Simulation summary

With ωB97X-D3(BJ), we obtain for gaseous Sc(MeCp)3⁻ (doublet, anion of: tris(methylcyclopentadienyl)scandium) a smallest scandium–carbon internuclear separation (central atom to ligand) of 2.615 Å, a longest Sc–C distance from the central atom to a ligand of 2.634 Å and a MeCp-Sc-MeCp angle of 120 degrees.

Calculations on gaseous ScCp2Et with PBE0-D3(BJ) yield a r<sub>min</sub>(Sc–C), centre to ligand of 2.206 Å, a longest scandium-carbon distance from centre to ligand of 2.491 Å, a q<sub>IAO</sub> of the central Sc of 1.24 e and a Bader partial charge on the Sc centre of 1.78 e.